Computed values

Q: What does r2SCAN+rVV10 give for the (110) face of V4CrCo intermetallic (P4/mmm, #123) (slab thickness = 8.2 Å)?
A: The density of states within about 0.2 eV of the Fermi level is 1.183 states/eV per atom.

Q: What does MACE-MPA-0 (machine-learned potential) give for the barium strontium iridium oxide Ba2SrIrO6 (C2/m, #12) (remark: doubtful: the cell and its end members may not have kept one structure)?
A: The energy of mixing from Ba3IrO6 and Sr3IrO6 in the C2/m structure is -57.46 meV/atom.

Task: estimate the r2SCAN result for a Fe-on-Ni substitution (FeNi) (site 4 of 5) in platinum nickel germanide PtNi7Ge8 (Cm, #8) (1 in every 14 substituted).
Answer: density of states within about 0.4 eV of the Fermi level 0.310 states/eV per atom

Task: estimate the r2SCAN result for a neutral Ga vacancy (VGa) (site 1 of 2) in indium gallium nitride In2GaN3 (R3, #146) (24-atom supercell).
Answer: net spin moment of the cell 3 μB and largest spin moment on one atom 0.694 μB

Task: estimate the PET-OMat-S (machine-learned potential) result for a Mo-on-Zr substitution (MoZr) (next to 12 Cr, 3 Ta and 1 Zr) in Zr3TaCr8 intermetallic (Cm, #8) (1 in every 9 substituted).
Answer: substitution energy 0.4 eV

Task: estimate the r2SCAN+rVV10 result for a neutral H vacancy (site 2 of 3) in CsB3H8 (Cmcm) (72-atom cell).
Answer: net spin moment of the cell 1 μB and largest spin moment on one atom 0.101 μB

Task: estimate the HSE06 result for a neutral Al vacancy (VAl) (8-fold site) in RuCu2Al3 intermetallic (P4/mmm, #123) (24-atom supercell) (remark: doubtful).
Answer: density of states within about 0.4 eV of the Fermi level 0.205 states/eV per atom

Task: estimate the HSE06 result for a neutral La vacancy (VLa) (next to 18 Pt) in LaPt4Ni intermetallic (P-31m, #162) (36-atom simulation cell, with respect to the elemental phases) (remark: doubtful: it includes the strain energy of another functional's geometry).
Answer: formation energy 6.5 eV

Task: estimate the PBEsol result for an Al-on-Ge substitution (AlGe) in calcium yttrium gold germanide CaYAuGe (F-43m, #216) (1 in every 8 substituted).
Answer: density of states within about 0.4 eV of the Fermi level 0.351 states/eV per atom

Task: estimate the PBEsol result for NbVRu2 intermetallic (P4/mmm, #123).
Answer: density of states within about 0.4 eV of the Fermi level 0.901 states/eV per atom

Q: What does r2SCAN give for Y2O3 (C2/m)?
A: The mean electron effective mass is 0.80 electron masses.

Task: estimate the PBEsol result for a neutral Ta vacancy in Ti3TaC2N2 (R-3m) (32-atom cell, from the pure elements).
Answer: formation energy 6.0 eV